Calculated properties

Within DFT (r2SCAN), BaNi2Al9 (space group P6/mmm) is found to have a crystallographic density Dx of 3.86 g/cc, an energy above the convex hull of competing phases of -10 meV/atom, a crystal binding energy relative to isolated atoms of 4.04 eV/atom and a total density of states (TDOS) at EF of 0.32 per eV per atom. Experiment gives it a density of 3.8 g/cm³ (single crystal, measured density).